DFT-PBE predicts that HfTiCN (R3m) (uniaxial strain ε = +1.2% along [0001]) has a length of lattice vector a of 3.146 Å, a c of 15.59 Å, a crystal density of 9.412 g/cc, a nearest-neighbor distance averaged over all atoms of 2.212 Å, a smallest first-neighbour distance of titanium of 2.181 Å and a longest Ti bond length in the first coordination shell of 2.226 Å. DFT-PBE gives ordered Ba<sub>0.5</sub>Sr<sub>0.5</sub>HfO<sub>3</sub> (P4/mmm) (under uniaxial strain of +2% in the [110] direction, other dimensions fixed) (remark: doubtful: the cells may differ in a second way, such as a distortion that only some of them made, so their differences needn't come from the stated change) a hole conductivity effective mass (directional harmonic mean) of 1.301 mₑ, a strain energy of 3.870 meV per atom and a σ (uniaxial, tension positive) of 5.678 GPa. DFT-PBEsol gives NiCoHfSi<sub>2</sub> (I-4m2) (uniaxial strain ε = +0.5% along [110]) a length of lattice vector a of 3.697 Å, a c of 9.605 Å, a crystal density of 8.911 g/cc, a nearest-neighbor distance averaged over all atoms of 2.356 Å, a smallest first-neighbour distance of hafnium of 2.849 Å and a longest Hf bond length in the first coordination shell of 3.030 Å. SevenNet-l3i5 (machine-learned potential) predicts that GaIn<sub>2</sub>PAs<sub>2</sub> (P3m1) (uniaxial strain ε = +2% along [0001]) has a softest optical mode frequency at q = 0 (negative if unstable) of 53.19 cm⁻¹. DFT-PBEsol predicts that ZrSnO<sub>3</sub> (Pm-3m) has a length of lattice vector a of 4.128 Å, a crystal density of 6.090 g/cc and a nearest-neighbor distance averaged over all atoms of 2.235 Å. MACE-MPA-0 (machine-learned potential) gives ordered Ge<sub>0.5</sub>Si<sub>0.5</sub>O<sub>2</sub> (P-3m1) a V/N of 19.2 Å^3/atom. PBEsol+D3(BJ) predicts that Cu<sub>2</sub>CsI<sub>3</sub> (Cmcm) has a hole conductivity effective mass (directional harmonic mean) of 0.896 mₑ. DFT-PBE predicts that PtMnAs (F-43m) (spin-polarized, FM) has a magnetization M of 1.34 μB per atom.